crystal  space group  case  theory  result
WSTe (110)  F-43m  9.0 Å film  v2-sregTM  work function φ 4.89 eV
NiAg2Cu4  R3m  (11-20) surface, 6.6 Å film  r2SCAN  mean nearest-neighbour (NN) spacing 2.467 Å; vertical distance between the film's topmost and bottommost nuclei 5.939 Å; closest atom–atom distance 2.300 Å